First-principles data

P solute atom at the [11̄0]-axis Σ11 symmetric tilt CSL boundary on the (113) plane of fcc Ir (one solute atom per 0.86 nm²) was studied in GGA-PBEsol (remark: the same calculation in r2SCAN missed its lab check), where its solute segregation energy to the lowest-energy site from a substitutional site in bulk Ir (negative if bound) equals -0.98 eV.